Calculated properties

Task: estimate the r2SCAN+U+rVV10 result for KHgMnBr6 (space group P-31c).
Answer: NN Mn–Br separation 2.60 Å, NN Hg–Br separation 2.79 Å and NN K–Br separation 3.23 Å

Q: What does r2SCAN give for SrRhIr (space group #74)?
A: The Ir–Ir nearest-neighbor distance is 2.64 Å, the NN Rh–Ir separation is 2.73 Å and the NN Sr–Rh separation is 3.14 Å.